With r2SCAN+rVV10, we obtain for MoTcCl₇ (C2/m, #12) a net magnetic moment μ of 0.00 μB per atom. With hybrid DFT (HSE06), we obtain for Cs₂ThO₃ (C2/m, #12) a theoretical bandgap energy of 4.38 eV. With DFT (PBE), we obtain for NiPdGe (P4/nmm, #129) (species: S, start: crystal) an energy released in the reaction with solid sulfur of 0.38 eV per S atom and a first-stage gravimetric S uptake capacity of 15.7 %. With DFT (r2SCAN), we obtain for Zr5Sb3 (P63/mcm) (no spin) a mass per unit volume of 7.55 g/cm3, an atomization energy per atom of 5.26 eV per atom and a density of states at the Fermi level of 1.162 per eV per atom.